[AM05] HfSTe (space group F-43m, #216): atomic volume = 27.0 Å³ per atom
[r2SCAN] AlNbO7Sc2 (space group C2/m, #12), C2/m site ordering, fraction of unlike pairs = 0%: E_onset (α = 10 μm⁻¹) = 4.647 eV, reflectance R at λ = 589 nm = 11.83 %, refractive index at 589 nm = 2.049, optical extinction coefficient at a wavelength of 589 nm = 0.010, refractive index at 193 nm = 2.344, optical extinction coefficient at a wavelength of 193 nm = 0.838